Simulation summary

compound, symmetry, functional, remark, result
cubic Hf2 Rh1 Ru1, Fm-3m, SCAN, -, density of states within about 0.2 eV of the Fermi energy 0.727 states/eV per atom
cubic Ga1 Ge1 Rh1 Ru1, F-43m, GGA-PBEsol, -, density of states within about 0.2 eV of the Fermi energy 0.262 states/eV per atom; Fermi-surface average of vF 3.892 10⁵ m/s; G_Hill 70.25 GPa; Young's modulus (Voigt–Reuss–Hill average) 190.5 GPa; single-crystal elastic constant C11 343.1 GPa; single-crystal elastic constant C12 159.5 GPa
tetragonal Ge2 Ti3 Zr1, I4mm, GGA-PBEsol, -, mean atomic volume 16.7 Å³/atom
hexagonal Be1 P1 Rb1, P-6m2, PET-OMAD-S (machine-learned potential), -, G_Hill 34.41 GPa; Young's modulus (Voigt–Reuss–Hill average) 81.20 GPa; single-crystal elastic constant C11 122.1 GPa; single-crystal elastic constant C12 18.97 GPa; single-crystal elastic constant C13 8.64 GPa; single-crystal elastic constant C33 76.02 GPa
tetragonal Cu2 Ru1 W1, I4/mmm, r²SCAN+rVV10, -, mean atomic volume 13.0 Å³/atom
hexagonal Al1 C4 Si1 Ti6, P-6m2, HSE, -, mean atomic volume 12.2 Å³/atom
Hf2ZrTiN4, P3m1, HSE, -, theoretical electronic band gap 0.00 eV
orthorhombic Hf2 Ir1 Nb1 O8, Cmm2, r²SCAN, doubtful, electron band mass 0.72 mₑ